{"compound": "Hf2NbGa", "space_group": "No. 123", "system": "(110) surface plane, thickness t = 4.9 Å", "method": "BEEF-vdW", "E_vac − EF [eV]": 4.41}
{"compound": "La2Pd3Zn6", "space_group": "No. 189", "system": "(10-10) surface plane, thickness t = 19.8 Å", "method": "mTASK", "E_vac − EF [eV]": 2.87}
{"compound": "Pd5Te", "space_group": "No. 12", "system": "(010) surface plane, thickness t = 7.9 Å", "method": "HSE06", "E_vac − EF [eV]": 4.48}
{"compound": "RhNiZn2", "space_group": "Fm-3m", "system": "(110) surface, 6.2 Å film", "method": "BLYP", "E_vac − EF [eV]": 3.96}